Computed values

[LAK] trigonal SrAg2S2 (0001) surface (P-3m1), 6.9 Å thick: ionization energy = 4.63 eV
[PBEsol] tetragonal SrCaZn2Cl8 (I-4): density = 3.172 g/cm³, mean distance to the nearest neighbour = 2.376 Å, lattice constant a = 6.361 Å, lattice constant c = 14.03 Å, mean distance from Sr to its 8 nearest neighbours = 2.966 Å, mean distance from Ca to its 8 nearest neighbours = 2.884 Å
[HSE06] HfZr2 (P6/mmm), (10-11) surface, 10.0 Å film: work function = 3.92 eV
[r2SCAN] rhombohedral ScZrP2 (R-3m), point defect Ti_Zr, 1 out of 7: substitution energy = 0.84 eV
[r2SCAN] cubic Ba2AlTaO6 (barium aluminum tantalate) (Fm-3m), point defect H_i^{×}, 40-atom supercell: largest shift of a host atom = 0.152 Å
[HSE06] trigonal Ca3Au4Zn2In2 (P-3m1), point defect Zn_i^{×}, 33-atom supercell: density of states within about 0.4 eV of the Fermi level = 0.361 states/eV per atom
[PBEsol] trigonal SrSn2Se3 (P-3m1): lattice constant a = 4.284 Å, lattice constant c = 10.53 Å, density = 5.575 g/cm³, mean distance to the nearest neighbour = 3.021 Å, shortest distance between two atoms = 3.000 Å
[r2SCAN+rVV10] Co4Ni3 (Immm), (100) surface, 4.9 Å film: density of states within about 0.2 eV of the Fermi level = 0.835 states/eV per atom, spin polarisation near the Fermi level = -67.65 %, largest spin moment on one atom = 2.098 μB
[PBEsol] tetragonal NbWO4 (I41md): elastic constant C33 = 411.8 GPa, elastic constant C44 = 113.9 GPa, Poisson's ratio (Hill average) = 0.329, longitudinal speed of sound in a polycrystal = 7.140 km/s, transverse speed of sound in a polycrystal = 3.604 km/s, elastic Debye temperature = 535.6 K
[MACE-MPA-0 (machine-learned potential)] tetragonal Au4Cu (I4/mmm): lowest optical phonon at the zone centre (negative if imaginary) = 43.71 cm⁻¹
[PBEsol+DMFT] rhombohedral perovskite BiAlO3, vanadium on the Al site, doped with 25% vanadium: largest lasting moment of a d shell in the paramagnet = 1.944 μB, largest instantaneous moment of a d shell = 2.140 μB
[HSE06] tetragonal Cd5SeTe4 (I-4m2), point defect Cd_i^{×}, 30-atom supercell: calculated gap between filled and empty levels = 0.000 eV
[TM] rhombohedral Ta5Mo2 (0001) surface (R-3m), 13.0 Å thick: density of states within about 0.2 eV of the Fermi level = 1.190 states/eV per atom
[HSE06] tetragonal PdCuSn (I4/mmm): density of states within about 0.4 eV of the Fermi level = 0.285 states/eV per atom
[PBEsol] CsCl-type TmAu (Pm-3m), (110) surface, 7.5 Å film: surface energy = 0.95 J/m²
[HSE06] monoclinic MgCd4HgTe6 (Cm), point defect Cl_Te (site 1 of 6), 1 out of 18 (remark: doubtful: it includes the strain energy of another functional's geometry): substitution energy = 0.54 eV